SiO₂ with the CAN topology at 300 K and 2.5 bar / PBE-D3(BJ) / energy above the quartz form 10.4 kJ/mol per T